Calculated properties

Q: What does r2SCAN give for cesium hexafluorovanadate(V) (CsVF6) (R-3m, no. 166)?
A: The first-neighbor distance r(V–F) is 1.78 Å and the first-neighbor distance r(Cs–F) is 3.22 Å.